SnGe₂ (Imm2, no. 44)
functional: GGA-PBE
remark: doubtful
density of electronic states g(E) within roughly 0.2 eV on either side of the Fermi level: 0.058 states/eV per atom

PtPdGeSi (Pmn2₁, no. 31)
functional: GGA-PBE
density of electronic states g(E) within roughly 0.2 eV on either side of the Fermi level: 0.254 states/eV per atom

LiInSe2 (Pna21), (010) surface, 8.4 Å film
functional: rev-vdW-DF2
ionisation energy: 6.15 eV

wurtzite aluminium nitride, (101̄0) facet, 16.2 Å thick
functional: PBEsol+D3
remark: doubtful: it includes the strain energy of another functional's geometry
E_surf: 2.62 J m-2

Ga4AsPSb2 (Pm)
functional: r²SCAN
modulus of rigidity (Hill average): 41.51 GPa
isotropic Young's modulus in the Voigt–Reuss–Hill (VRH) scheme: 102.5 GPa
largest normal-mode wavenumber at the simulation cell's Brillouin-zone center: 344.5 cm⁻¹
formation energy referenced to the Pmc21 phases of Ga₂AsSb and Ga₂PSb: 2.280 meV atom⁻¹
Poisson's ratio from the Hill-averaged bulk and shear moduli: 0.234
Vickers hardness (empirical model): 6.268 GPa

ZnGeCl6, sheet
functional: HSE06@PBE
ionisation energy: 8.80 eV

AcH₂ (actinium dihydride) (Fm3̄m, no. 225), substitutional N on the H site (NH), on 1 of 32 sublattice sites
functional: AM05
remark: doubtful: it includes the strain energy of another functional's geometry
substitution energy E_sub: -0.84 eV

Mn2BiSbSe4I2 (Cm)
functional: MACE-MPA-0 (machine-learned potential)
cell volume per atom: 28.3 Å^3/atom

BVS₄ (I4̄, no. 82), substitutional Ge on the vanadium site (Ge_V), on 1 of 5 sublattice sites
functional: GGA-PBEsol
substitution energy E_sub: 1.37 eV

Co (cobalt metal), (001) surface slab, ca. 10 Å thick, outermost cobalt exchanged for iridium
functional: GGA-PBEsol
calculated E_g: 0.00 eV

Al₂AsSb (R3m, no. 160)
functional: PET-OMAD-S (machine-learned potential)
compression modulus: 57 GPa

Ga₅AlP₂As₄ (Pm, no. 6), neutral As vacancy (VAs) (site 2 of 4), relative to the pure elements, supercell of 24 atoms
functional: GGA-PBE
remark: doubtful: it includes the strain energy of another functional's geometry
E_form: 2.61 eV

Ag₃Pt (Pm3̄m, no. 221)
functional: GGA-PBEsol
remark: doubtful
density of electronic states g(E) within roughly 0.2 eV on either side of the Fermi level: 0.298 states/eV per atom

FeSi-type ruthenium monosilicide, substitutional Ge on the Si site (GeSi), on 1 of 16 sublattice sites
functional: GGA-PBEsol
calculated E_gap (HOMO-LUMO): 0.196 eV

In₂Al₃P₄As (R3m, no. 160), (112̄0) facet, 4.0 Å thick
functional: PET-OMat-S+D3(BJ) (machine-learned potential)
E_surf: 0.79 J m-2

La₃Pb₇ (Cmmm, no. 65)
functional: PET-OMat-S (machine-learned potential)
cell volume per atom: 31.2 Å^3/atom

Nb4Co4Sn3Pb (P-43m), neutral Nb vacancy (site 1 of 2), 24-atom cell
functional: GGA-PBEsol
total spin magnetic moment of the cell: 0.926 μ_B
largest single-site spin moment (m_max): 0.236 μ_B

Li₂NbBiO₆ (R3, no. 146)
functional: r2SCAN+rVV10
electron band mass: 0.68 m_e

TaNbN2Br2 (P3m1)
functional: PBE+D3(BJ)
cell volume per atom: 17.2 Å^3/atom

GaAl₂P₂As (Imm2, no. 44)
functional: HSE06@PBE
calculated lowest direct bandgap: 2.398 eV

HfSiO₄ (hafnium(IV) silicate) (I4̄m2, no. 119), (100) facet, 7.5 Å thick
functional: HSE06@PBE
electron affinity χ: 2.37 eV

Ru3Cu (P-6m2), (11-20) surface, 6.8 Å film
functional: GGA-PBE
density of electronic states g(E) within roughly 0.2 eV on either side of the Fermi level: 1.187 states/eV per atom

SnSSe (P3̄m1, no. 164), atomically thin sheet, number of layers: 4
functional: PBE+D3(BJ)
average nearest-neighbor distance ⟨d_NN⟩: 2.642 angstrom
out-of-plane distance between the outermost atoms: 20.73 angstrom
mean layer spacing: 5.868 angstrom

Ni2Cl3Br (C2/m), sheet, 1 layer
functional: GGA-PBE
remark: doubtful: it includes the strain energy of another functional's geometry
heat of formation: -0.70 eV/atom